Fe3Co4Si (Im-3m, No. 229), (110) slab by r²SCAN → specific surface energy 2.5 J/m2
BiSb2I9Br6Cl18 (P-1, No. 2) by rev-vdW-DF2 → mass density 3.85 g/cm3, decomposition energy ΔEd (compound minus competing phases) 52 meV atom⁻¹
CaPtSiO5 (C2/c, No. 15) by r²SCAN → mass density 6.11 g/cm3, decomposition energy ΔEd (compound minus competing phases) 47 meV atom⁻¹, E_coh 5.56 eV atom⁻¹
LaZn3N3 (P63/mmc, No. 194) by HSE → theoretical band gap 1.9 eV
Sm3BeAlO7 (P63), (11-20) surface by r²SCAN → r2SCAN molecular adsorption energy of CH4 -0.31 eV
CaPb2CdTe2O12 (P-3) by r²SCAN+rVV10 → compression modulus 111 GPa
WTeO6 (R-3) by r²SCAN+U → net spin moment 0.0 μB per atom
KNa2Cu3P2 (R-3m, No. 166) by r²SCAN → atomic volume 19 Å³/atom